[r2SCAN] orthorhombic AgMgPt₂O₆ (space group Cmmm, no. 65), 600 K: median phonon group velocity (heat-carrying modes, κ_max direction) = 2.7 km s⁻¹, τ_median of heat carriers along the axis of largest κ = 5.8 ps
[r2SCAN+rVV10] monoclinic Ba₂AlGeP (space group P2₁/m, no. 11), 300 K: median phonon group velocity (heat-carrying modes, κ_max direction) = 1.5 km s⁻¹, τ_median of heat carriers along the axis of largest κ = 10 ps